1. HgZnS2 [P3m1], +1% biaxial strain in the (10-10) plane, other dimensions held: GGA-PBEsol average nearest-neighbor distance ⟨dNN⟩ 2.394 Å, shortest Hg–neighbor distance in the first coordination shell 2.527 Å, largest Hg–ligand distance in the first coordination shell 2.534 Å
2. Al₂PAs [No. 31]: PET-OMat-S (machine-learned potential) θD from elastic constants 444.8 K
3. NbVP₂ [No. 44], under biaxial strain of -4.5% in the (001) plane: GGA-PBEsol calculated Eg 0.00 eV
4. GaAl₃ [No. 12]: rev-vdW-DF2 density of states within about 0.2 eV of the Fermi energy 0.410 states/eV per atom